Within hybrid DFT (HSE06), the (110) face of Pb$_2$Se$_3$Tl$_2$ [C2/m, No. 12] (8.2 Å film) is found to have an electron affinity of 3.07 eV.